Simulation summary

formula & symmetry & case & theory & near-Fermi-level density of states (DOS, window half-width ≈ 0.2 eV) [states/eV per atom] & average electron speed at the Fermi level [10⁵ m/s] & total energy per atom referenced to zero strain [meV/atom] & applied uniaxial stress (σ > 0 for tension) [GPa] \\
\hline
ordered TiGa$_{0.5}$Al$_{0.5}$ & P4/mmm & under uniaxial strain of +4.5% in the [110] direction, other dimensions fixed & PBE & 0.864 & 3.385 & 16.73 & 7.282 \\